When La8ZnGa2 (space group C2/m) is calculated with r²SCAN, the absorption of a small sphere in water (400 to 700 nm) is 14 μm²/μm³ and the absorption of a small sphere in water (700 to 1350 nm) is 3.7 μm²/μm³. We ran r²SCAN on ScNiZn3 (space group Pm-3m) and found that its absorption of a small sphere in water (400 to 700 nm) is 22 μm²/μm³ and its absorption of a small sphere in water (700 to 1350 nm) is 4.4 μm²/μm³. When Y3Au4Al2 (space group Amm2, No. 38) is calculated with r²SCAN, the absorption of a small sphere in water (400 to 700 nm) is 19 μm²/μm³ and the absorption of a small sphere in water (700 to 1350 nm) is 6.2 μm²/μm³. When Au4Zn3In (space group Pmma) is calculated with r²SCAN, the absorption of a small sphere in water (400 to 700 nm) is 9.8 μm²/μm³ and the absorption of a small sphere in water (700 to 1350 nm) is 2.6 μm²/μm³. When La3Pd7Cu2 (space group R-3m, No. 166) is calculated with r²SCAN, the absorption of a small sphere in water (400 to 700 nm) is 14 μm²/μm³ and the absorption of a small sphere in water (700 to 1350 nm) is 4.6 μm²/μm³. When Ca2YAg3 (space group P4/mmm, No. 123) is calculated with r²SCAN, the absorption of a small sphere in water (400 to 700 nm) is 44 μm²/μm³ and the absorption of a small sphere in water (700 to 1350 nm) is 6.4 μm²/μm³. We ran r²SCAN on Ca2LaZn6 (space group P6/mmm, No. 191) and found that its absorption of a small sphere in water (400 to 700 nm) is 34 μm²/μm³ and its absorption of a small sphere in water (700 to 1350 nm) is 3.5 μm²/μm³. We ran r²SCAN on Li6Mg3Tl (space group P21/m, No. 11) and found that its absorption of a small sphere in water (400 to 700 nm) is 20 μm²/μm³ and its absorption of a small sphere in water (700 to 1350 nm) is 3.6 μm²/μm³. When Pd7ZnP2Te2 (space group I4/mmm, No. 139) is calculated with r²SCAN, the absorption of a small sphere in water (400 to 700 nm) is 17 μm²/μm³ and the absorption of a small sphere in water (700 to 1350 nm) is 3.5 μm²/μm³. We ran r²SCAN on Pt2Ge3 (space group P21/m, No. 11) and found that its absorption of a small sphere in water (400 to 700 nm) is 15 μm²/μm³ and its absorption of a small sphere in water (700 to 1350 nm) is 4.6 μm²/μm³. When FeIr4Zn2Ge (space group P4/mmm) is calculated with r²SCAN, the absorption of a small sphere in water (400 to 700 nm) is 11 μm²/μm³ and the absorption of a small sphere in water (700 to 1350 nm) is 4.5 μm²/μm³. When Li2AuGa (space group F-43m, No. 216) is calculated with r²SCAN, the absorption of a small sphere in water (400 to 700 nm) is 57 μm²/μm³ and the absorption of a small sphere in water (700 to 1350 nm) is 1.5 μm²/μm³.